Calculated properties

Formula	Symmetry	Theory	Lowest zone-centre optical mode frequency [cm⁻¹]	Maximum zone-center phonon frequency with LO-TO splitting [cm⁻¹]
sodium hexafluoroantimonate (NaSbF6)	R-3	r2SCAN+rVV10	100	700